First-principles data

Task: estimate the DFT-PBEsol result for ordered GaP$_{0.5}$Sb$_{0.5}$ (space group P$\bar{4}$m2, no. 115).
Answer: lowest Γ-point phonon frequency excluding acoustic modes (imaginary reported as negative) 72.40 1/cm